Simulation summary

Ta adatom defect in free-standing monolayer WS$_2$ (2H phase) / rev-vdW-DF2 (remark: such values missed their lab check) / trap level E$_t$ − E$_v$ (2+/+) -1.13 eV / trap depth E$_c$ − E$_t$ (2+/+) 3.00 eV / vacuum-referenced (+2/+1) charge transition level -7.06 eV
clean RuAl(110) surface with an adsorbed W_6 cluster, most stable structure located, not reacted with the substrate / RPBE (remark: the same calculation in r2SCAN+rVV10 missed its lab check) / E$_b$/n relative to isolated adatoms (positive = attractive) 0.49 eV / binding energy of one atom to the rest of the adsorbed cluster, relative to an isolated adatom (positive if bound) 0.30 eV / per-atom energy with the bulk metal as zero 1.46 eV / average energy per atom needed to remove all atoms of the cluster from the surface to vacuum as free atoms 6.20 eV / fragmentation energy into adsorbed clusters of 4 and 2 atoms 1.18 eV / fragmentation energy into adsorbed clusters of 3 and 3 atoms 1.46 eV
amorphous In-Ga oxide (In:Ga = 1:5), O atom (bonded to 2 In and 2 Ga; 3.94 Å from the defect) at an O vacancy (charge +2; the missing O was bonded to 3 Ga; nearest metals Ga at 2.1 Å, Ga at 2.3 Å, Ga at 2.7 Å, Ga at 2.7 Å and Ga at 3.8 Å) / r2SCAN (remark: such values missed their lab check; a learned potential made the glass) / C_Q (e²qQ/h) of ¹⁷O 2.70 MHz / quadrupolar asymmetry parameter η$_Q$ 0.42
AlN, $\mathrm{Ge_{Al}}$-$\mathrm{Zr_{Al}}$ pair, charge -1, spin 1/2, about Cs symmetry, nucleus: Ge with 3 N at 1.98 to 2.00 Å and 1 Zr at 2.60 Å, part of the defect, 2.6 Å from the atom with the most spin / HSE06 (remark: the isotropic part lacks core polarization) / ⁷³Ge principal hyperfine coupling constant of smallest magnitude 60.3 MHz / intermediate-magnitude principal value of the ⁷³Ge hyperfine tensor 70.0 MHz / ⁷³Ge principal hyperfine coupling constant (largest in magnitude) 74.2 MHz
α-Al$_2$O$_3$ (space group R$\bar{3}$c), $\mathrm{Zr_{Al}}$-$\mathrm{H_{i}}$ pair, charge -2, spin 1, about C3 symmetry, nucleus: Zr with 1 H at 1.78 Å and 6 O at 2.15 to 2.26 Å, part of the defect and with the most spin / HSE06 (remark: hardly checked against measurements for such a metal; much of the isotropic part may be the PAW potential's error; the isotropic part is numerically unsure by about 3 MHz; the orbital term is left out, and may be large; the isotropic part lacks core polarization) / isotropic ⁹¹Zr HFCC 117 MHz
AlTiN$_2$ (space group I4$_1$/amd), $\mathrm{Br_{i}}$, most stable site, Br replaces N and kicks it off its lattice site, Br bonded to 3 Al, 3 Ti and 8 N, displaced N off-lattice, Br from HBr releasing H$_2$ / r2SCAN (remark: not checked against measurements; the small cell strains the interstitial, raising its energy) / solution energy E$_{sol}$ excluding zero-point energy 10.55 eV / ZPE-corrected solution energy 10.57 eV
amorphous indium-zinc oxide (1:2 In:Zn), O atom (neighbours Zn at 1.92 Å (which has 3 O), Zn at 1.93 Å (4 O), Zn at 1.97 Å (4 O), Zn at 2.13 Å (5 O); 3.31 Å from the defect) at an O vacancy (charge +2; the missing O was bonded to 1 In and 3 Zn; nearest metals Zn at 2.3 Å, In at 2.4 Å, Zn at 2.8 Å, Zn at 2.9 Å and Zn at 3.0 Å), 1 eV smearing, energy calibration from the experimental ZnO peak position / r2SCAN with a full core hole (remark: such values missed their lab check; a learned potential made the glass) / O K-edge absorption threshold (taken at a cross-section of 0.25 Mb) 531.83 eV / intensity-weighted mean energy of the O K-edge absorption (528–548 eV) 538.54 eV / E$_{peak}$ (O K-edge XAS, peak 1 of 3) 535.5 eV / hν at the 2nd of 3 O K-edge absorption maxima 538.8 eV / O K-edge photoabsorption peak location (no. 3 of 3) 544.6 eV
reaction Ru(C2H5)Cp(CO)2* → Ru(C2H5)Cp(CO)* + CO* on Ru(10-15) / harmonic transition-state theory on r2SCAN+rVV10//rev-vdW-DF2 (remark: the same calculation in rev-vdW-DF2 missed its lab check on barriers; an adsorbate's ring lies on the surface, and has nearly left its metal) / log10 of the reverse rate constant in s⁻¹ at 300 °C, per site at unit coverages -7.7
HfO2 (space group Pca21), S on O's site next to a vacancy of O, in the lowest form on its migration path / r2SCAN (remark: a rival form or path lies close; energies and stresses disagree on it; not checked against measurements) / relaxation volume in charge state 0 6.9 Å³
reaction NiCp(NO)(g) + 5/2 H2(g) → Ni(s) + 5/2 C2H4(g) + NO(g) / r2SCAN+rVV10//rev-vdW-DF2 (remark: this method missed its lab check, putting depositions too far uphill) / ZPE-uncorrected reaction energy (electronic energies only) 0.61 eV / reaction Gibbs energy at 200 °C with all gaseous species at partial pressures of 1 bar 0.46 eV / reaction Gibbs energy at 300 °C with all gaseous species at partial pressures of 1 bar 0.37 eV / reaction Gibbs energy at 400 °C with all gaseous species at partial pressures of 1 bar 0.28 eV
α-cristobalite SiO$_2$(101) surface with 4.9 single silanol groups per nm², band of the O-H stretch of hydrogen-bonded OH bonded to Si (one mode per cell) at the reacting site after the step O-H* + Hf(MeCp)2Me(OMe) → O-Hf(MeCp)2Me* + MeOH, cell covering 1.6 square nanometres / r2SCAN+rVV10 (remark: such values missed their lab check in r2SCAN+rVV10; the product may have lower forms; rough for a hydrogen-bonded group) / band position with Morse anharmonic correction 3370 1/cm
bixbyite Sc$_2$O$_3$, $\mathrm{N_{O}}$-$\mathrm{N_{O}}$ pair, global-minimum configuration found for each charge state / DD-r2SCAN (remark: the supercell may bias an open shell's anisotropy; not checked against measurements) / lowest principal elastic dipole moment at charge +1 and E$_F$ = E$_v$ (positive sign: defect expands the lattice) -4.2 eV / middle eigenvalue of the elastic dipole tensor, charge state +1, E$_F$ at the valence band maximum (positive for lattice expansion) 2.9 eV / maximum principal elastic dipole, charge +1, E$_F$ − E$_{VBM}$ = 0 (positive for expansion) 11.8 eV
Ni$_3$Si (space group Pm$\bar{3}$m), $\mathrm{Mg_{Ni}}$, element-rich limits at μ$_i$ = μ$_i$(pure element) or where a vacancy formation energy reaches zero, other compounds neglected / PBEsol on r2SCAN geometries (remark: not checked against measurements) / heat of solution of bulk magnesium at the Ni-rich limit 0.94 eV / heat of solution of bulk magnesium at the Si-rich limit 0.24 eV
InGaZnO$_4$ quenched into the amorphous state at 3 K ps⁻¹, In atom (bonded to 5 O; 2.97 Å from the defect) at an O vacancy with one H 3.7 Å away (charge -1; as H on metal; the missing O was bonded to 1 In, 1 Ga and 2 Zn; the metals nearest to the vacant site are Ga at 1.2 Å, Ga at 1.7 Å, Ga at 2.8 Å, Zn at 3.0 Å and In at 3.3 Å) / r2SCAN (remark: not checked against measurements; a learned potential made the glass; it may ionize in a larger cell; metals trap two of the electrons, and in HSE06 such forms are almost never as stable as charge +1; without the cell's charged background, about 0.2 eV higher per unit of positive charge; with the core hole its sign may differ) / initial-state In 1s core-level shift (CLS) from the mean In binding energy in the defect-free film -0.14 eV / In 1s binding energy shift without final-state effects, relative to the same atom in the absence of the defect 0.09 eV
amorphous In-Zn oxide (In:Zn = 1:3), Zn atom (bonded to 4 O; 3.67 Å from the defect) at interstitial H (charge -1; as a hydroxyl; nearest metals Zn at 2.3 Å, Zn at 2.4 Å, Zn at 2.5 Å, Zn at 2.5 Å and Zn at 2.5 Å) / LAK on r2SCAN geometries (remark: such values missed their lab check; a learned potential made the glass; it may ionize in a larger cell; metals trap two of the electrons, and in HSE06 such forms are almost never as stable as charge +1) / ⁶⁷Zn quadrupole coupling constant (C_Q) 18.1 MHz
reactant complex (RC) of the protolysis Hf(OH)$_3$I(g) + H$_2$O(g) → Hf(OH)$_4$(g) + HI(g), spin multiplicity 1 / PBE0-D3(BJ)//ωB97X-D3(BJ) (remark: not checked against measurements) / ΔH(298 K) relative to separated reactants -56.1 kJ/mol
ordered Ga$_{0.25}$Al$_{0.75}$P (space group P$\bar{4}$3m), $\mathrm{Ta_{Al}}$, ordered compound, μ$_i$ set to the pure elements / r2SCAN with HSE06 band edges (remark: not checked against measurements) / ΔH$_f$ (E$_F$ = E$_{VBM}$ + E$_g$/2) 2.42 eV / ground-state defect charge for E$_F$ − E$_V$ = E$_g$/2 1 e
amorphous In-Ga-Zn oxide (In:Ga:Zn = 1:4:1), O atom (neighbours Ga at 1.81 Å (which has 4 O), Zn at 1.93 Å (4 O), Ga at 2.02 Å (4 O); 2.62 Å from the defect) at interstitial H (charge -1; as H on metal; nearest metals Ga at 1.6 Å, Zn at 2.7 Å, Ga at 3.1 Å, Ga at 3.2 Å and Zn at 3.3 Å) / LAK ΔSCF on r2SCAN geometries (remark: not checked against measurements; a learned potential made the glass; usually not the lowest form at this charge; without the cell's charged background, about 0.2 eV higher per unit of positive charge) / O 1s core-level shift (CLS) from the mean O binding energy in the pristine film -0.52 eV
amorphous Al$_2$O$_3$ capped with amorphous HfO$_2$, Hf atom (bonded to 1 H at 1.98 Å and 6 O at 2.03 to 2.30 Å; bonded to the added H; 5.7 Å into the amorphous HfO2 from the other interface) at interstitial H (charge -1; 4.2 Å into the amorphous HfO2 from the interface) in a stack / PBEsol ΔSCF on HSE06 geometries (remark: atoms' shifts narrowly missed their lab check; one small model of the interface; includes a wider rearrangement of the stack; the frozen core made Hf's shifts 21% too large in test molecules) / Hf 4f core-level shift (CLS) referenced to the same atom in the defect-free cell -0.23 eV / initial-state term of ΔE$_B$(Hf 4f) relative to the same atom in the defect-free model -0.13 eV / final-state term of ΔE$_B$(Hf 4f) relative to the same atom in the defect-free model -0.10 eV
reactant complex of the gas-phase ligand exchange Mo(CH2CHCH2)Cp(CO)2 + Al(CH3)2Cl → MoCpCl(CO)2 + Al(CH2CHCH2)(CH3)2, spin multiplicity 1 / ωB97M-V//ωB97X-D3(BJ) (remark: not checked against measurements) / ΔH(298 K) relative to separated reactants -67.4 kJ/mol
Si0.5Ge0.5(100)-(2×1), with one H on each dimer atom, Cl atom (in Cl3Si; bonded to Si; one of 3 alike) of the adsorbed product of the step Si-H* + SiCl4 → Si-SiCl3* + HCl, coverage 0.82 per nm² / r2SCAN+rVV10 (remark: one random arrangement of the alloy; the product may have lower forms) / interatomic distance between bonded Cl and Si atoms 2.05 Å / perpendicular height above the outermost heavy atom of the adsorbate-free substrate 3.0 Å
zinc-blende InP (space group F-43m), N on P's site next to a vacancy of P, charge 0, spin 1/2, about C1 symmetry, nucleus: In with 4 P at 2.56 to 2.57 Å, 4.27 Å from the atom with the most spin / HSE06 (remark: this charge is never the stable one) / local spin population from Voronoi analysis 0.014 electrons / N$_s$↑ − N$_s$↓ in the atom's PAW sphere 0.004 electrons / l = 1 component of the spin population in the atom's PAW sphere 0.007 electrons / N$_d$↑ − N$_d$↓ in the atom's PAW sphere 0.002 electrons
hydroxylated monoclinic ZrO2(-111), with 4.5 bridging OH per nm², surface O atom (bonded to 3 Zr, and to Ti of the adsorbate; 0.9 Å below the adsorbate-free surface's top heavy atom) beside intact adsorbed Ti(NMe2)4, coverage 0.75 per nm² / PBEsol ΔSCF on r2SCAN+rVV10 geometries (remark: its lab check passed, but had no case like this; a bond of the surface opens) / O 1s core ionization energy (relative to the vacuum level of the surface with no adsorbate, calibrated using one experimental peak) 534.33 eV / ΔE$_B$(O 1s) relative to the substrate line -0.50 eV
ZrSiO4 (space group I41/amd), Sr on Zr's site, with the pure elements as reservoirs / HSE06 (remark: a hybrid suits this metal reservoir poorly; not checked against measurements) / ΔH$_f$ (E$_F$ = E$_{VBM}$ + E$_g$/2) 4.60 eV / ground-state defect charge for E$_F$ − E$_V$ = E$_g$/2 -2 e / defect formation energy ΔH$_D$,q (q = 0, E$_F$ = E$_V$) 9.31 eV / defect formation energy ΔH$_D$,q (q = -2, E$_F$ = E$_V$) 11.06 eV
TiSi2 (space group Fddd), free-standing 0.62 nm thick (010) film, with a the shortest axis and c the longest, 9 atomic layers, both faces Si-terminated and cut 0.72 Å above the next Ti layer, with 4.9 O atoms/nm² adsorbed in an ordered layer on the top face, 300 K, current along [100] / RPBE on rescaled r2SCAN geometries (remark: not checked against measurements; very sensitive to the Fermi level) / ballistic-limit G/W 1.62 G₀/nm / G$_{ballistic}$/A 0.201 ×10¹⁵ S/m² / bulk-normalized ballistic conductance per area 0.304 / σ/σ$_{bulk}$ (same constant τ) 0.118 / ballistic conductance relative to the clean film along the same crystal direction 0.406
CH$_3$/acac-covered CoSi$_2$(111) (Si-terminated, 3.4 acac/nm²), 1.49 nm² cell, acac: acetylacetonate / optB88-vdW//rev-vdW-DF2 (remark: the same calculation in rev-vdW-DF2 missed its lab check on clean surfaces; the surface itself rearranges; the layer rearranges into a higher form than its reference, and a lower one may exist; the layer has a lower arrangement that the search missed) / adsorption energy ΔE$_{ads}$ (exothermic negative) -1.94 eV
scission of surface-bound RhCl(CO)$_2$ into surface-bound RhCl(CO) and CO on Rh(211) predosed with H to 11.2 atoms/nm², 1.07 nm² of surface per periodic cell / harmonic transition-state theory on optB88-vdW//rev-vdW-DF2 (remark: the same calculation in rev-vdW-DF2 missed its lab check on clean surfaces' barriers; the barrier may be too high, as the path starts above the reactants' lowest state; any barrier to entering the layer is left out; may be too fast, as any rise to the separated fragments isn't counted) / log10 of the reactive sticking coefficient at 300 °C, neglecting site blocking by the layer 0.0
thallium-doped 4H-SiC (P6_3mc) with [Tl_C] = 7.6×10²⁰ cm⁻³ (1.56% of that sublattice), periodically repeated neutral dopants, h site coordinated by 4 Si, r2SCAN lattice constants of the pristine host, site symmetry 3m, no SOC / r2SCAN (remark: not checked against measurements; another form is close in energy, and other methods may prefer it) / theoretical centre of gravity of the majority-spin impurity band in the band gap above the top of the valence band 1.33 eV / theoretical E$_{min}$ − E$_{VBM}$ for the majority-spin impurity band in the gap 1.12 eV / theoretical majority-spin in-gap impurity band maximum above the valence band edge 1.64 eV / in-gap impurity band filling (majority spin) 100 % / proportion of the impurity-induced majority-spin gap states residing on thallium 31 % / projection of the spin-up (majority) in-gap impurity band onto the atoms adjacent to Tl 25 %
amorphous In-Ga-Zn oxide (In:Ga:Zn = 2:1:1), O atom (neighbours Ga at 1.92 Å (which has 4 O), Zn at 2.13 Å (4 O), Zn at 2.13 Å (4 O), In at 2.28 Å (4 O); 4.52 Å from the defect) at an O vacancy (charge +1; the missing O was bonded to 2 In, 1 Ga and 1 Zn; nearest metals Ga at 2.2 Å, Zn at 2.2 Å, In at 2.4 Å, In at 2.7 Å and In at 3.2 Å) / HSE06 on r2SCAN geometries (remark: not checked against measurements; a learned potential made the glass; this form is never the stable one in HSE06) / A$_{iso}$(¹⁷O) -63.2 MHz / oxygen-17 principal hyperfine parameter A of smallest magnitude -54.3 MHz / ¹⁷O hyperfine principal value (intermediate in magnitude) -54.5 MHz / ¹⁷O hyperfine principal value (largest in magnitude) -80.7 MHz
O vacancy near the (0001)-oriented 4H-SiC/Al$_2$O$_3$ interface, depth 0.8 Å in a-Al$_2$O$_3$ from interface 1, on Si-face 4H-SiC (0001) / HSE06 (remark: one site in one model; a metastable level; a lower structure may be missing; this method missed its lab check) / +2/+1 trap level above the valence band edge of 4H-SiC 1.21 eV
clean GaAs(111)B(2×2) slab, reaction Si2H6(g) → SiH3* + SiH3* (dissociative adsorption) at two atoms of one trimer (bare As and bare As), cell cross-section 1.66 nm² parallel to the surface / ωB97M-V//r2SCAN+rVV10 (remark: r2SCAN+rVV10 missed its lab check on barriers) / forward reaction barrier from the adsorbed state 2.36 eV / ΔE$_{TS}$ with reactants at infinite separation as reference 1.86 eV / barrier for the reverse reaction 2.44 eV / ΔE‡_overall, largest rise from any state to a subsequent one 2.36 eV
MoSi2 (space group I4/mmm), cleavage through a sheet of Sb on Si sites in the (001) plane, C11b structure, 2.44 Sb per nm² or 1 per 4 primitive cells of the plane, neutral cell, cut between atomic planes 1.33 Å apart, with Si outermost on both sides, with Sb in the crystal before cleaving / r2SCAN / Bader charge on Sb -0.02 e / d$_{min}$(Sb-Mo) 2.677 Å / length increase ΔL perpendicular to the sheet 0.09 Å